At the r2SCAN meta-GGA level, a neutral vacancy on the In sublattice (V<sub>In</sub>) (6-fold site) in CuIn<sub>4</sub>MnSe<sub>8</sub> (R3m) (28-atom supercell, referenced to the pure elements) shows a formation energy of 3.70 eV.

According to r2SCAN+D3(BJ)-ATM, a neutral Cu vacancy in Rh3CuAl4 (Pmmm) (32-atom cell, from the pure elements) has a formation energy of 0.46 eV.

According to SOGGA, a neutral Sc-on-Te antisite (Sc<sub>Te</sub>) in Sc<sub>2</sub>Te (I4/mmm) (30-site supercell, μ_Sc at the Sc-rich limit) (remark: doubtful: it includes the strain energy of another functional's geometry) has a formation energy of 1.50 eV.

At the r2SCAN+D3(BJ) level, a neutral Ga-on-As antisite (Ga<sub>As</sub>) in NaGaAs (C2/m) (36-atom supercell, referenced to the pure elements) (remark: doubtful: it includes the strain energy of another functional's geometry) shows a formation energy of 2.18 eV.

According to SevenNet-l3i5 (machine-learned potential), a neutral Nb interstitial in Nb5Ga2Sb (I4/mcm) (32-atom cell, from the pure elements) (remark: doubtful) has a formation energy of 4.34 eV.

At the HSE06 hybrid DFT level, a neutral Mo-on-Ta antisite (next to 5 Mo and 9 Ta) in TaMo (P4/nmm) (32-atom cell, Ta-rich) (remark: doubtful: it includes the strain energy of another functional's geometry) shows a formation energy of 0.41 eV.

At the HSE06 hybrid DFT level, a neutral vacancy on the Ca sublattice (V<sub>Ca</sub>) in CaMg<sub>11</sub>Pd (C2/m) (52-atom supercell, referenced to the pure elements) (remark: doubtful: it includes the strain energy of another functional's geometry) shows a formation energy of 2.17 eV.

At the r2SCAN meta-GGA level, a neutral Hg-on-Cd antisite (next to 2 Se and 2 Te) in Cd2HgSe2Te (Cm) (36-atom cell, from the pure elements) shows a formation energy of 0.89 eV.

At the vdW-DF level, a neutral Zn vacancy (site 3 of 5) in Sr2IrZn7 (P-4m2) (30-atom cell, from the pure elements) (remark: doubtful: it includes the strain energy of another functional's geometry) shows a formation energy of 1.15 eV.

According to TPSS, a neutral Zn-on-Te antisite (Zn<sub>Te</sub>) (site 5 of 5) in Zn<sub>6</sub>SeTe<sub>5</sub> (Pm) (24-atom supercell, referenced to the pure elements) (remark: doubtful: it includes the strain energy of another functional's geometry) has a formation energy of 3.24 eV.

At the r2SCAN meta-GGA level, a neutral vacancy on the F sublattice (V<sub>F</sub>) in MnS<sub>2</sub>O<sub>6</sub>F<sub>2</sub> (P-3) (33-atom supercell, referenced to the pure elements) (remark: doubtful: it includes the strain energy of another functional's geometry) shows a formation energy of 3.51 eV.

At the DFT (PBEsol) level, neutral interstitial O (O<sub>i</sub>) in MgLaSn (I4/mmm) (30-atom supercell, referenced to the pure elements) shows a formation energy of -4.77 eV.

According to DFT (PBEsol), a neutral Pt-on-Cu antisite (Pt<sub>Cu</sub>) in Pt<sub>2</sub>CuAl (I4/mmm) (32-atom supercell, referenced to the pure elements) has a formation energy of 0.64 eV.

According to r2SCAN meta-GGA, a neutral vacancy on the Si sublattice (V<sub>Si</sub>) (next to 3 Mn, 1 Si and 5 Y) in Y<sub>2</sub>MnSi<sub>2</sub> (C2/m) (30-atom supercell, referenced to the pure elements) has a formation energy of 3.11 eV.

According to SevenNet-l3i5 (machine-learned potential), a neutral vacancy on the Tl sublattice (V<sub>Tl</sub>) (site 2 of 2) in SrTl<sub>2</sub>SnCl<sub>6</sub> (R3) (30-atom supercell, referenced to the pure elements) has a formation energy of 1.20 eV.

At the DFT (PBEsol) level, a neutral vacancy on the Ni sublattice (V<sub>Ni</sub>) (next to 6 Ge, 4 Ni and 1 Pt) in PdNi<sub>5</sub>PtGe<sub>4</sub> (P3m1) (33-atom supercell, referenced to the pure elements) shows a formation energy of 0.85 eV.

According to DFT (PBEsol), a neutral Cd-on-Te antisite (site 1 of 6) in Cd3Hg2ZnTe6 (Pm) (24-atom cell, from the pure elements) has a formation energy of 2.06 eV.

According to DFT (PBEsol), a neutral Zn-on-Mg antisite (Zn<sub>Mg</sub>) (site 1 of 3) in Mg<sub>5</sub>ZnO<sub>6</sub> (P4/mmm) (48-atom supercell, referenced to the pure elements) has a formation energy of 2.77 eV.

At the r2SCAN meta-GGA level, neutral interstitial C (C<sub>i</sub>) in TaRu<sub>2</sub>Pt (P4/mmm) (32-atom supercell, referenced to the pure elements) shows a formation energy of 0.12 eV.

According to rVV10, a neutral Ga interstitial (Ga<sub>i</sub>) in In<sub>3</sub>GaTeSe<sub>3</sub> (Pmn2<sub>1</sub>) (32-atom supercell, referenced to the pure elements) (remark: doubtful) has a formation energy of 0.65 eV.

According to SCAN+rVV10, neutral interstitial H (H<sub>i</sub>) in Zr<sub>4</sub>C<sub>3</sub>O (Cmmm) (32-atom supercell, referenced to the pure elements) (remark: doubtful: it includes the strain energy of another functional's geometry) has a formation energy of 1.02 eV.

At the SevenNet-l3i5 (machine-learned potential) level, a neutral Ag-on-Y antisite (Ag<sub>Y</sub>) (site 2 of 2) in Y<sub>3</sub>AgGa<sub>12</sub> (P4/mmm) (32-atom supercell, referenced to the pure elements) shows a formation energy of 2.23 eV.

At the DFT (PBEsol) level, a neutral vacancy on the Ti sublattice (V<sub>Ti</sub>) (7-fold site) in Ti<sub>5</sub>Sn<sub>4</sub> (P6<sub>3</sub>/mcm) (36-site supercell, μ_Ti at the Ti-rich limit) shows a formation energy of 1.44 eV.

According to DFT-LDA, a neutral Sn-on-Ga antisite (Sn<sub>Ga</sub>) in La<sub>5</sub>Ga<sub>2</sub>Sn (I4/mcm) (32-atom supercell, referenced to the pure elements) (remark: doubtful: it includes the strain energy of another functional's geometry) has a formation energy of -0.79 eV.